DFT results

rev-vdW-DF2 gives the TS for inward diffusion of B at Nb(110) (between the most stable adsorbed and absorbed (≤ 2.15 Å deep) states of B, at 1.6 atoms/nm²) a vibrational wavenumber of B in the frozen host (lower of two modes normal to the path) of 521 1/cm and a higher of the two B vibrational frequencies perpendicular to the path (host atoms fixed) of 612 1/cm. rev-vdW-DF2 predicts that the TS for inward diffusion of B at Ru(10-11) (B coverage 1.5 atoms/nm², between the most stable subsurface sites at depths of up to 2.15 Å and 2.15–4.3 Å) has a vibrational wavenumber of B in the frozen host (lower of two modes normal to the path) of 778 1/cm and a higher of the two B vibrational frequencies perpendicular to the path (host atoms fixed) of 806 1/cm. rev-vdW-DF2 predicts that B absorbed interstitially just beneath the CoAl(110) surface with Al/Co termination (1.5 B/nm², most stable site at a depth of 2.15–4.3 Å) (remark: a whole plane shifted sideways, so it may depend on the slab's size) has a frozen-host frequency of the lowest-lying of the three vibrational modes of the boron atom of 592 1/cm, a middle of the three vibrational frequencies of B (host atoms fixed) of 614 1/cm and a ν_max(B) (highest of 3 modes, fixed host) of 857 1/cm. rev-vdW-DF2 gives an adsorbed B atom on the Ir(100) surface (B coverage 1.7 atoms/nm², lowest-energy site) (remark: the real surface reconstructs, unlike this one) a frozen-host frequency of the lowest-lying of the three vibrational modes of the boron atom of 379 1/cm, a middle of the three vibrational frequencies of B (host atoms fixed) of 570 1/cm and a ν_max(B) (highest of 3 modes, fixed host) of 573 1/cm.